Simulation summary

With GGA-PBEsol, we obtain for a Fe-for-Si substitution in SiWO$_5$ (space group C2/c) (1 of 4 replaced) a net spin magnetization integrated over the cell of 4 Bohr magnetons and a maximum site-projected spin moment of 2.708 Bohr magnetons. Calculations on a neutral Na-on-Ca antisite defect in NaCaClBr$_2$ (space group Cmcm) (30 atoms per supercell) with r²SCAN yield a net spin magnetization integrated over the cell of 1 Bohr magnetons and a maximum site-projected spin moment of 0.136 Bohr magnetons. With r²SCAN, we obtain for a P-for-S substitution in FrNa$_2$AsS$_4$ (space group I-42m) (1 of 16 replaced) a net spin magnetization integrated over the cell of 1 Bohr magnetons and a maximum site-projected spin moment of 0.435 Bohr magnetons. Calculations on a Ni-for-W substitution in triclinic copper tungstate (1 of 4 replaced) with GAM (remark: not the ground state; doubtful: the moment doesn't fit the electron count, so bands are partly filled on this k-mesh) yield a net spin magnetization integrated over the cell of 3.842 Bohr magnetons and a maximum site-projected spin moment of 0.638 Bohr magnetons. Calculations on a neutral missing O atom (site 1 of 5) in CoBiAsO$_5$ (space group P-1) (32 atoms per supercell) with mBEEF yield a net spin magnetization integrated over the cell of 12 Bohr magnetons and a maximum site-projected spin moment of 2.691 Bohr magnetons. Calculations on Mn substituting for Ni in CoNi2Sn4 (space group R-3m) (1 in 8) with SOGGA (remark: doubtful) yield a net spin magnetization integrated over the cell of 2.514 Bohr magnetons. Calculations on a Sn-for-Al substitution (site 2 of 2) in ordered In$_{0.75}$Al$_{0.25}$N (space group P3m1) (dopant: Sn, 25%) with HISS (remark: doubtful) yield a net spin magnetization integrated over the cell of 0.129 Bohr magnetons and a maximum site-projected spin moment of 0.044 Bohr magnetons. With r²SCAN, we obtain for a neutral missing Sb atom (site 1 of 3) in ordered AlP$_{0.4}$Sb$_{0.6}$ (space group R3m) (70 atoms per supercell) (remark: doubtful: the moment doesn't fit the electron count, so bands are partly filled on this k-mesh) a net spin magnetization integrated over the cell of 0.750 Bohr magnetons and a maximum site-projected spin moment of 0.069 Bohr magnetons. With r2SCAN+rVV10, we obtain for a Pb-for-Fe substitution in L10 NiFe (space group P4/mmm) (1 of 16 replaced) (remark: doubtful) a net spin magnetization integrated over the cell of 53.26 Bohr magnetons. Calculations on a Rh-for-Nb substitution in fergusonite yttrium niobate (1 of 4 replaced) with AM05 yield a net spin magnetization integrated over the cell of 2 Bohr magnetons and a maximum site-projected spin moment of 0.957 Bohr magnetons. With GGA-PBEsol, we obtain for a neutral missing Pt atom (site 1 of 4) in Mn$_2$Pt$_9$Pd (space group P4/mmm) (48 atoms per supercell) (remark: doubtful) a net spin magnetization integrated over the cell of 34.49 Bohr magnetons. With GGA-PBEsol, we obtain for a neutral missing Cl atom (2-fold site) in potassium manganese chloride (space group I4/mcm) (30 atoms per supercell) (remark: doubtful) a net spin magnetization integrated over the cell of 0.000 Bohr magnetons and a maximum site-projected spin moment of 4.230 Bohr magnetons. With HSE, we obtain for a Cr-for-Fe substitution in Li$_2$FeBr$_4$ (space group Cmmm) (1 of 4 replaced) a net spin magnetization integrated over the cell of 16 Bohr magnetons and a maximum site-projected spin moment of 3.729 Bohr magnetons. Calculations on a neutral missing Al atom (next to 4 P) in In$_5$Al$_2$N$_2$P$_5$ (space group Imm2) (28 atoms per supercell) with r²SCAN (remark: doubtful: the moment doesn't fit the electron count, so bands are partly filled on this k-mesh) yield a net spin magnetization integrated over the cell of 0.501 Bohr magnetons and a maximum site-projected spin moment of 0.061 Bohr magnetons. Calculations on a neutral missing La atom (site 2 of 2) in NaLa$_2$NbO$_6$ (space group R3) (30 atoms per supercell) with r²SCAN yield a net spin magnetization integrated over the cell of 3 Bohr magnetons and a maximum site-projected spin moment of 0.689 Bohr magnetons. With r²SCAN, we obtain for an Au-for-Hg substitution (next to 4 Se) in Cs$_2$Hg$_3$Se$_4$ (space group C2/m) (1 of 12 replaced) a net spin magnetization integrated over the cell of 1 Bohr magnetons and a maximum site-projected spin moment of 0.199 Bohr magnetons.